1. Li2VAlO4 [Pmmn]: r²SCAN+D3(BJ) (remark: doubtful: it includes the strain energy of another functional's geometry) E_form -2.68 eV/atom